DFT results

## alpha-phase Al$_2$O$_3$ with a clean exposed (0001) plane, ordered monolayer of the thiol C11H22S (R-SH → RS* + H*, R = undec-10-enyl, H* on a surface anion), coverage 3.41 molecules nm⁻², 2 per surface cell
r2SCAN+rVV10 on rev-vdW-DF2 geometries results
remark: this kind of calculation missed its lab check; such changes were mostly too negative
work function shift ΔΦ on coating (vacuum-level step, excluding band bending): 1.44 eV

## clean Cu(111), ordered monolayer of the carboxylic acid C11H5F17O2 (R-COOH → RCOO* + ½ H2, R = 1H,1H,2H,2H-perfluorodecyl), coverage 3.64 molecules nm⁻², 2 per surface cell
rev-vdW-DF2 results
remark: this kind of calculation missed its lab check; such changes were mostly too negative
work-function modification Δϕ due to the coating: 1.13 eV

## TiO$_2$ (anatase, (101) surface, no adsorbates), ordered monolayer of the thiol C11H24OS (R-SH → RS* + H*, R = 11-hydroxyundecyl, H* on a surface anion), coverage 3.45 molecules nm⁻², 2 per surface cell
BEEF-vdW on rev-vdW-DF2 geometries results
remark: this kind of calculation missed its lab check; such changes were mostly too negative; protons moved, so the layer isn't quite the equation's product
work function shift ΔΦ on coating (vacuum-level step, excluding band bending): -0.73 eV

## clean Ag(111), ordered monolayer of the thiol C11H24S (R-SH → RS* + ½ H2, R = undecyl), coverage 3.97 molecules nm⁻², 2 per surface cell
r2SCAN+rVV10 on rev-vdW-DF2 geometries results
remark: this kind of calculation missed its lab check; without the metal adatoms that real thiolates bind; such changes were mostly too negative
work-function modification Δϕ due to the coating: -0.64 eV

## bare (001) surface of the monoclinic polymorph of HfO$_2$, ordered monolayer of the phosphonic acid C10H6F17O3P (R-PO(OH)2 → RPO3H* + H*, R = 1H,1H,2H,2H-perfluorodecyl, H* on a surface anion), coverage 3.79 molecules nm⁻², 1 per surface cell
BEEF-vdW on rev-vdW-DF2 geometries results
remark: this kind of calculation missed its lab check; such changes were mostly too negative; includes a rearrangement of the surface
work function shift ΔΦ on coating (vacuum-level step, excluding band bending): 0.20 eV

## clean Ru(0001), ordered monolayer of the phosphonic acid C12H24F3O3P (R-PO(OH)2 → RPO3H* + ½ H2, R = 12,12,12-trifluorododecyl), coverage 3.17 molecules nm⁻², 1 per surface cell
BEEF-vdW on rev-vdW-DF2 geometries results
remark: this kind of calculation missed its lab check; such changes were mostly too negative
work-function modification Δϕ due to the coating: -1.39 eV

## clean W(110), ordered monolayer of the alkyne C20H38 (R-C≡CH → RCC* + ½ H2, R = octadecyl), coverage 4.72 molecules nm⁻², 1 per surface cell
rev-vdW-DF2 results
remark: this kind of calculation missed its lab check; such changes were mostly too negative
work-function modification Δϕ due to the coating: -1.14 eV

## clean TiN(100) surface, ordered monolayer of the phosphonic acid C12H27O3P (R-PO(OH)2 → RPO3H* + ½ H2, R = dodecyl), coverage 3.74 molecules nm⁻², 1 per surface cell
BEEF-vdW on rev-vdW-DF2 geometries results
remark: this kind of calculation missed its lab check; such changes were mostly too negative
work-function modification Δϕ due to the coating: 0.59 eV

## bare monoclinic WO3(001), ordered monolayer of the phosphonic acid C11H25O3P (R-PO(OH)2 → RPO3H* + H*, R = undecyl, H* on a surface anion), 1.84 molecules per nm², 1 per cell
optB88-vdW on rev-vdW-DF2 geometries results
remark: this kind of calculation missed its lab check; such changes were mostly too negative; protons moved, so the layer isn't quite the equation's product
work function shift ΔΦ on coating (vacuum-level step, excluding band bending): -1.24 eV

## OH-terminated α-quartz SiO$_2$(0001) with 9.7 geminal OH groups per nm², ordered monolayer of the aminosilane C16H21NSi (O-H* + R-SiMe2(NMe2) → O-SiMe2R* + HNMe2, R = biphenyl-4-yl), coverage 2.44 molecules nm⁻², 2 per surface cell
r2SCAN+rVV10 on rev-vdW-DF2 geometries results
remark: this kind of calculation missed its lab check; such changes were mostly too negative; includes a rearrangement of the surface
work function shift ΔΦ on coating (vacuum-level step, excluding band bending): -0.46 eV

## clean Mo(110), ordered monolayer of the alkyne C20H38 (R-C≡CH → RCC* + ½ H2, R = octadecyl), coverage 4.09 molecules nm⁻², 2 per surface cell
BEEF-vdW on rev-vdW-DF2 geometries results
remark: this kind of calculation missed its lab check; such changes were mostly too negative
work-function modification Δϕ due to the coating: -0.75 eV

## clean Cu$_2$O(111) surface, ordered monolayer of the alcohol C12H26O (R-OH → RO* + H*, R = dodecyl, H* on a surface anion), coverage 3.23 molecules nm⁻², 1 per surface cell
rev-vdW-DF2 results
remark: this kind of calculation missed its lab check; such changes were mostly too negative; a non-stoichiometric surface may be more stable; protons moved, so the layer isn't quite the equation's product; includes a rearrangement of the surface
work function shift ΔΦ on coating (vacuum-level step, excluding band bending): -1.93 eV